With PBE+D3(BJ), we obtain for a (11-20) film of SrCd2Sb2 (about 9 Å thick, with As for the outermost Sb) an E_vac − E_VBM of 3.70 eV.